First-principles data

With r2SCAN+rVV10, we obtain for As6Ge6Mo3S15Se2Te5W8 [P3] a calculated band-gap energy of 0.42 eV.